{"formula": "LaLuO3 with the perovskite structure", "case": "(001) layer biaxially strained by -1%, P21/m space group", "xc": "PBEsol", "remark": "not checked against measurements; 4f levels left out", "calculated VBM–CBM gap [eV]": 4.51}
{"formula": "gas-phase reaction As(OtBu)3 → As(OH)(OtBu)2 + Me2C=CH2", "xc": "ωB97M(2)//PBE0-D3(BJ)", "remark": "not checked against measurements", "enthalpy of reaction at 298 K [kJ/mol]": 60.0}
{"formula": "gas-phase reaction B(vinyl)3 → B(vinyl)2 + vinyl", "xc": "ωB97M-V//PBE0-D3(BJ)", "remark": "not checked against measurements", "bond dissociation enthalpy at 298 K [kJ/mol]": 452.2, "reaction Gibbs free energy at 298 K and 1 bar [kJ/mol]": 395, "reaction Gibbs free energy at 500 K and 1 bar [kJ/mol]": 354, "reaction Gibbs free energy at 700 K and 1 bar [kJ/mol]": 313}
{"formula": "pristine (-111) facet of m-HfO2", "case": "surface Hf atom (bonded to 6 O, and to P of the adsorbate; 1.1 Å below the adsorbate-free surface's top heavy atom) beside intact adsorbed PH3, surface concentration Γ = 0.76 nm⁻²", "xc": "HSE06 ΔSCF on r2SCAN+rVV10 geometries", "remark": "its lab check passed, but had no case like this; its calibration, in a metal, may not carry over; less sure for a transition metal in a compound", "binding energy Eb of the hafnium 4f7/2 level with respect to the vacuum level of the surface without adsorbates (calibrated to one measured line) [eV]": 21.75}
{"formula": "amorphous In-Ga-Zn oxide (In:Ga:Zn = 1:2:1)", "case": "Ga atom (bonded to 5 O at 1.82 to 2.14 Å), defect-free, quenched sample 3", "xc": "HSE06 on r2SCAN geometries", "remark": "such values missed their lab check; a learned potential made the glass", "⁷¹Ga C_Q [MHz]": -26.7}
{"formula": "pristine tantalum (110) substrate", "case": "S atom (in C2H5S; bonded to C, and to 4 Ta of the surface) of reacted EtSH (split into C2H5S (on Ta) and H (on Ta)), surface concentration Γ = 0.81 nm⁻²", "xc": "r2SCAN ΔSCF on r2SCAN+rVV10 geometries", "remark": "its lab check passed, but had no case like this; other products may be lower", "sulfur 2p3/2 electron binding energy below the Fermi level after calibration against a single experimental peak [eV]": 163.04}
{"formula": "the reaction CHCHCH* → C2H2* + CH* on Ni/Si-terminated NiSi(111) precovered with 13.0 Si per nm²", "case": "1.16 nm² cell", "xc": "rev-vdW-DF2", "TS bond distance of the cleaving C–C bond [angstrom]": 2.60, "ν‡ (magnitude of the imaginary frequency, fixed slab) [cm⁻¹]": 170, "net atomic Bader charges summed over the adsorbate in the transition state [e]": -3.08, "zero-point energy correction to the forward activation energy [eV]": -0.11}
{"formula": "gaseous phenol", "case": "C atom (bonded to O and 2 C), isolated molecule", "xc": "r2SCAN+rVV10", "C-O bond distance [angstrom]": 1.36, "bond length d(C-C) [angstrom]": 1.39}
{"formula": "a-InGaZnO4 (cooling rate 270 K/ps)", "case": "Zn atom (bonded to 4 O; 2.52 Å from the defect) at interstitial H (charge -1; as H on metal; nearest metals Zn at 1.7 Å, Zn at 1.7 Å, Zn at 2.4 Å, Zn at 2.5 Å and Zn at 3.0 Å)", "xc": "r2SCAN", "remark": "not checked against measurements; a learned potential made the glass; usually not the lowest form at this charge; without the cell's charged background, about 0.2 eV higher per unit of positive charge; with the core hole its sign may differ", "Zn 1s BE shift (initial state only) vs. mean Zn BE of the defect-free film [eV]": 0.20, "Zn 1s BE shift (initial state only, same atom, defective minus pristine) [eV]": -0.13}
{"formula": "the gas-phase dissociative ionization e⁻ + Si(OMe) → Si + OCH3⁺ (rearranged) + 2 e⁻", "xc": "PBE0-D3(BJ)//ωB97X-D3(BJ)", "remark": "not checked against measurements", "thermochemical threshold Eth(0 K) [eV]": 11.74}
{"formula": "clean (001) surface of C54-TiSi2", "case": "HfCl4 adsorbed, in-plane cell area 1.57 nm²", "xc": "transition-state theory on rev-vdW-DF2//r2SCAN+rVV10", "remark": "not checked against measurements; the slab has a lower form", "Arrhenius activation energy for molecular desorption (250 °C) [eV]": 3.18, "log10 k_des (k_des in s⁻¹) for desorption of the intact molecule at 150 °C": -19.8, "log10 k_des (k_des in s⁻¹) for desorption of the intact molecule at 250 °C": -12.6, "log10 k_des (k_des in s⁻¹) for desorption of the intact molecule at 350 °C": -7.7, "log10 k_des (k_des in s⁻¹) for desorption of the intact molecule at 450 °C": -4.2}
{"formula": "zinc blende AlN co-doped with 12.5% Zn and 12.5% Ti on the cation sites", "case": "fully relaxed Al36Zn6Ti6N48 supercell, one special quasi-random structure", "xc": "r2SCAN+rVV10", "remark": "not checked against measurements", "a-axis lattice constant [angstrom]": 4.418}
{"formula": "Ru", "sg": "P63/mmc", "case": "triangular 10-atom Ru island on the (0001) surface, unreconstructed, one layer high on the crystal's own sites, 6×6 cell, bounded by A steps (square microfacets)", "xc": "PBEsol", "energy lowering due to structural relaxation [eV]": 1.32, "average bond distance d_avg within the island [angstrom]": 2.619, "average height above the clean terrace [angstrom]": 1.99}
{"formula": "oxidative addition step Rh(acac)(CO) (g) + SiH2Cl2 (g) → Rh(SiH2Cl)(acac)Cl(CO) (g)", "case": "acac: acetylacetonate", "xc": "transition-state theory with Eckart tunneling on ωB97M-V//ωB97X-D3(BJ)", "remark": "this method missed its lab check on rates; in ωB97M-V at 300 °C it's limited by collisions, so only an upper bound; overstated, as the saddle lies below the reactants; may be far slower at low pressure", "log₁₀ of the second-order rate constant (cm³ molecule⁻¹ s⁻¹) in the infinite-pressure limit at 100 °C": -9.6, "log₁₀ of the second-order rate constant (cm³ molecule⁻¹ s⁻¹) in the infinite-pressure limit at 200 °C": -9.5, "log₁₀ of the second-order rate constant (cm³ molecule⁻¹ s⁻¹) in the infinite-pressure limit at 300 °C": -9.5, "log₁₀ of the second-order rate constant (cm³ molecule⁻¹ s⁻¹) in the infinite-pressure limit at 400 °C": -9.8}
{"formula": "hexagonal La2O3", "sg": "P-3m1", "case": "lanthanum-site vacancy, net charge -3 e", "xc": "r2SCAN", "remark": "such values missed their lab check", "O 1s ΔBE (initial state, defective minus perfect crystal, 3-atom average at 2.5 Å from the defect center) [eV]": -0.67, "O 1s ΔBE (initial state, defective minus perfect crystal, 2-atom average at 3.0 Å from the defect center) [eV]": -0.57, "initial-state O 1s core-level shift ΔEB with respect to the perfect crystal for the atom at 3.1 Å from the defect centre [eV]": -0.60, "initial-state O 1s core-level shift ΔEB with respect to the perfect crystal for the atom at 3.3 Å from the defect centre [eV]": -0.62, "initial-state O 1s core-level shift ΔEB with respect to the perfect crystal for the atom at 3.6 Å from the defect centre [eV]": -0.26}
{"formula": "Cu–Sn pair (neutral atoms, isolated)", "case": "pair energy minus the sum of the isolated-atom energies, lowest state found", "xc": "scalar-relativistic r2SCAN", "remark": "not checked against measurements", "E_int at R = 2.2 Å [eV]": -2.048}
{"formula": "the aqueous oxidation of the Ge-Si bond of Ge(SiH3)(OH)2-SiH3 (a cluster model of SiGe) by HO2⁻", "case": "6 further explicit waters, etchant at 1 mol/L, multistep oxidation", "xc": "LC-ωPBE-D3(BJ)/SMD//B3LYP-D4", "remark": "this method missed its lab check; ωB97M-V's barriers for Ge and SiGe are far above those from measured etch rates", "Gibbs free energy barrier at 25 °C (largest rise from the reactants or any preceding minimum) [kJ/mol]": 41.4, "log10(k_Eyring/s⁻¹) per bond at 25 °C with 1 mol/L etchant": 5.5}
{"formula": "gas-phase dissociation InCl3(OMe2)⁺ → InCl2(OMe2) + Cl⁺", "xc": "ωB97M-V//ωB97X-D3(BJ)", "remark": "not checked against measurements", "dissociation energy D_0 [eV]": 6.86}
{"formula": "rutile-structured TiO2", "case": "(101) film strained 50% of the way to the lattice of MoO2, space group P1, the ideal rutile cell's axes, single domain at 0 K and fixed strain", "xc": "PBEsol", "remark": "the same calculation in r2SCAN+rVV10 missed its lab check; seems to include a switch that may be irreversible; undoped rutile TiO2 comes out much too soft", "out-of-plane dielectric constant between fields of ±1 MV/cm": 430, "polarisation response to a 1 MV/cm field normal to the film, in the less polarisable sense [μC cm⁻²]": 37.58, "dielectric energy storage density under 1 MV/cm perpendicular to the film for the stiffer field sign [J/cm³]": 16.53}
{"formula": "amorphous SiO2 with an OH coverage of 4.1 nm⁻²", "case": "etch step (*O)SiF3 + HF(g) → *OH + SiF4(g) (HF breaking the last Si-O back bond, with a neighbouring group of the surface as the proton's relay; once the site has reacted with 2 HF), initial bond lengths at one Si site: Si–F 1.56, 1.57, 1.57 Å, Si–O 1.60 Å, cell area 1.45 nm²", "xc": "RPBE//r2SCAN+rVV10", "remark": "not checked against measurements; one patch of a glass that a learned potential made; one site of one small amorphous model; the surface is metastable, as it has a lower form", "E_ads of the reactant prior to reaction (more negative = stronger binding) [eV]": -0.23, "overall reaction energy, separated reactants to separated products [eV]": -0.48, "ΔE from separated reactants to adsorbed products, prior to desorption [eV]": -0.23, "product desorption energy [eV]": -0.25}
{"formula": "solid Ga(C10H18NO2)2Cl (C10H18NO2 has SMILES CCOCCCN=C(C)C=C(C)[O-])", "case": "molecular crystal, SG P21/c, 4 f.u./primitive cell", "xc": "r2SCAN+rVV10//rev-vdW-DF2", "remark": "the same calculation in rev-vdW-DF2 missed its lab check on differences between like compounds", "electronic energy change on sublimation (no vibrational terms) [kJ/mol]": 188.4, "molar enthalpy of sublimation at T = 298 K, taken as the electronic sublimation energy minus 2RT [kJ/mol]": 183.5}
{"formula": "gas-phase dissociative ionization e⁻ + Zr(NEt2) → Zr⁺ + NEt2 + 2 e⁻", "xc": "PBE0-D3(BJ)//ωB97X-D3(BJ)", "remark": "not checked against measurements; a ground state's spin is unsure; an atom's spin-orbit lowering may be too small", "thermochemical threshold Eth(0 K) [eV]": 9.78}
{"formula": "reaction RuH2(PF3)4(g) + 1/2 [Al(N(CH3)2)3]2(g) → RuAl(s) + 3/2 HN(CH3)2(g) + 4 PF3(g) + 3/2 CH3NCH2(g) + H2(g)", "xc": "ωB97M-V with measured sublimation enthalpies and rev-vdW-DF2's formation energy of the solid", "remark": "this method missed its lab check", "change in enthalpy on reaction, ΔH, at 298 K [eV]": 4.35}
{"formula": "gas-phase abstraction from SiCl(CH3)3 by atomic hydrogen to form Si(CH3)3 and HCl", "xc": "transition-state theory with Eckart tunneling on CCSD(T)//ωB97X-D3(BJ)", "remark": "this method's rates of abstraction were about tenfold off measurements", "log₁₀ of the second-order rate constant (cm³ molecule⁻¹ s⁻¹) in the infinite-pressure limit at 100 °C": -23.1, "log₁₀ of the second-order rate constant (cm³ molecule⁻¹ s⁻¹) in the infinite-pressure limit at 200 °C": -20.5, "log₁₀ of the second-order rate constant (cm³ molecule⁻¹ s⁻¹) in the infinite-pressure limit at 300 °C": -18.7, "log₁₀ of the second-order rate constant (cm³ molecule⁻¹ s⁻¹) in the infinite-pressure limit at 400 °C": -17.5}
{"formula": "gaseous CH2FCF3", "case": "name: 1,1,1,2-tetrafluoroethane", "xc": "binary-encounter-Bethe (BEB) theory on Hartree-Fock orbitals with an ωB97M-V threshold", "remark": "not checked against measurements; its ionization threshold is unsure", "rate coefficient for ionization by electron impact (Maxwell–Boltzmann distribution, k_BT_e = 2 eV) [m³/s]": 1.3e-17, "rate coefficient for ionization by electron impact (Maxwell–Boltzmann distribution, k_BT_e = 3 eV) [m³/s]": 2.2e-16, "rate coefficient for ionization by electron impact (Maxwell–Boltzmann distribution, k_BT_e = 5 eV) [m³/s]": 2.8e-15, "rate coefficient for ionization by electron impact (Maxwell–Boltzmann distribution, k_BT_e = 10 eV) [m³/s]": 2.5e-14}
{"formula": "gaseous TaCl4(NSi2H6)⁺", "case": "doublet, cation of: tetrachloro(disilylamido)tantalum", "xc": "ωB97X-D3(BJ)", "widest Cl–Ta–N angle [degrees]": 142}
{"formula": "Cu", "sg": "Fm-3m", "case": "free-standing 1.86 nm thick (111) film, 9 atomic layers, with 9 N atoms/nm² adsorbed in an ordered layer on the top face, 300 K, current along [1-21]", "xc": "PBEsol on rescaled r2SCAN geometries", "remark": "not checked against measurements", "ballistic conductance per unit width G/W [G₀/nm]": 21.3, "specific ballistic conductance Gb/A [×10¹⁵ S/m²]": 0.890, "ballistic G/A as a fraction of the bulk value": 0.783, "σ/σ_bulk (same constant τ)": 0.557, "fraction of the adsorbate-free film's ballistic conductance along the same lattice direction": 0.801}
{"formula": "CaSi", "sg": "Cmcm", "case": "interstitial silicon, in an interstitial hole (non-split), lowest formation energy among the sites found", "xc": "RPBE + dilute-defect thermodynamics with r2SCAN vibrations", "remark": "not checked against measurements", "log10 ceq (per lattice site) at 400 °C, stoichiometric composition": -15.1, "log10 ceq (per lattice site) at 400 °C, Ca-rich by 0.2 at.%": -21.4, "log10 ceq (per lattice site) at 400 °C, Si-rich by 0.2 at.%": -10.0}
{"formula": "single-layer MoS2 stacked on polar single-layer CuBiP2S6", "case": "2×2 on 1×1 cells, the polar layer strained to fit", "xc": "r2SCAN+rVV10", "remark": "not checked against measurements", "in-plane strain εxx = εyy of the CuBiP2S6 layer [%]": 1.48, "magnitude of the electrostatic potential step across a lone CuBiP2S6 layer on this lattice [V]": 0.278, "in-plane strain εxx = εyy of the MoS2 layer [%]": 0.00}
{"formula": "gas-phase oxidative-addition pathway from CuI + SiH2Cl2 to CuH(SiHCl2)I", "xc": "PBE0-D3(BJ) on a saddle from the learned potential OrbMol-v2", "remark": "not checked against measurements; DFT didn't confirm this saddle", "transition-state electronic energy relative to the separated reactants (triplet path) [kJ/mol]": 231.7}
{"formula": "gas-phase dissociation ZrCpMe2 → ZrCpMe + CH3", "xc": "PBE0-D3(BJ)//ωB97X-D3(BJ)", "remark": "not checked against measurements", "0 K bond dissociation energy [eV]": 2.89}
{"formula": "pristine iridium (111) substrate", "case": "C atom (in CO; bonded to O, and to Ir of the surface; one of 2 alike) of reacted CoCp(CO)2 (split into C5H5Co (on Ir) and 2 × CO (on Ir)), surface concentration Γ = 0.98 nm⁻²", "xc": "r2SCAN ΔSCF on r2SCAN+rVV10 geometries", "remark": "not checked against measurements; other products may be lower", "ΔBE(C 1s) vs. C bonded to O and Co in CpCo(CO)2(g), adsorbate-free work function added [eV]": -1.07, "initial-state part of the C 1s shift (relative to C bonded to O and Co in gaseous CoCp(CO)2, after adding the adsorbate-free surface's work function) [eV]": 1.58, "final-state (screening) part of the C 1s shift (relative to C bonded to O and Co in gaseous CoCp(CO)2, after adding the adsorbate-free surface's work function) [eV]": -2.65}